Calculated properties

compound, symmetry, system, method, remark, Fermi contact hyperfine parameter a of ¹¹⁵In [MHz], anisotropic ¹¹⁵In hyperfine interaction constant b (A∥ = a + 2b) [MHz]
bixbyite In2O3, Ia-3, "Si–N defect pair (Si_In–N_O), charge +1, spin 1/2, on the In site with 6 O at a mean 2.19 Å, about C1 symmetry, nucleus: In with 1 N at 2.08 Å and 5 O at 2.16 to 2.48 Å, 2.08 Å from the atom with the most spin", PBEsol on HSE06 geometries, this charge is never the stable one; the isotropic part lacks core polarization, -263, -1.73
Ga1 In1 O4 Zn1, P2/m, "zinc–oxygen divacancy (v_Zn–v_O), Ga and Zn ordered in rows, charge +1, spin 1/2, on the O site with 2 Ga and 2 Zn at a mean 1.99 Å, about C1 symmetry, nucleus: In with 6 O at 2.12 to 2.23 Å, 2.22 Å from the atom with the most spin", HSE06, the isotropic part lacks core polarization, -205, 2.75